[HSE06+D3] COS [No. 160], at 1 GPa: volume change = -12.76 %
[r²SCAN+D3(BJ)] 1T-MoS2 [P-3m1], at 1 GPa: volume change = -2.035 %
[HSE06+D3] In₄Ga₂Te₃Se₃ [No. 156], at 4 GPa: volume change = -11.90 %
[r²SCAN] CuPt-ordered Ga2PAs [R3m], at 1.5 GPa: volume change = -1.788 %
[r²SCAN] Rh₈Cu intermetallic [No. 139], at 4 GPa: volume change = -1.463 %
[HSE] CsKInBi intermetallic [No. 160], at 0.5 GPa: volume change = -4.580 %
[r²SCAN] Cu₆Ge (copper germanide) [No. 166], at 2 GPa: volume change = -1.287 %
[r²SCAN] Ca₂Au₄GaGe₃ (calcium gold gallium germanide) [No. 115], at 2 GPa: volume change = -2.195 %
[r²SCAN] Ca₃Ni₈In intermetallic [No. 160], at 15 GPa: volume change = -9.903 %
[HSE06+D3] GeS2 [P42/nmc], at 2 GPa: volume change = -7.942 %
[GGA-PBEsol] Co₄Al₃Si (cobalt aluminum silicide) [No. 123], at 5 GPa: volume change = -2.333 %
[HSE] NaScAg2Cl6 [R3], at 3 GPa: volume change = -8.079 %
[r²SCAN] ZnAu₂Ga intermetallic [No. 194], at 5 GPa: volume change = -3.792 %
[r²SCAN] MoNi₅ intermetallic [No. 189], at 15 GPa: volume change = -5.281 %
[HSE] Rb₃MnO₄ (rubidium manganese oxide) [No. 121], at 0.5 GPa: volume change = -1.519 %
[r²SCAN] HfZr₆N₇ (hafnium zirconium nitride) [No. 166], at 3 GPa: volume change = -1.100 %
[r²SCAN] GaAl2B2Sb5 [R3m], at 2 GPa: volume change = -2.816 %
[HSE] In₄Ga₃P₃As₄ [No. 160], at 3 GPa: volume change = -3.903 %
[GGA-PBEsol] Fe₃InSn₂ intermetallic [No. 191], at 12 GPa: volume change = -7.676 %
[r²SCAN] BaAl2ZrO6 [P4/mmm], at 5 GPa: volume change = -2.263 %
[r²SCAN] In₂Al₅P₃As₄ [No. 160], at 2 GPa: volume change = -2.476 %
[r²SCAN] Tl-2212 (Ba₂CaCu₂Tl₂O₈), at 16 GPa: volume change = -11.66 %
[r²SCAN] Ca₂V₂Ni₁₁Pd intermetallic [No. 139], at 4 GPa: volume change = -2.536 %
[r²SCAN] NaPdAu₃C₆N₆ [No. 149], at 4 GPa: volume change = -10.82 %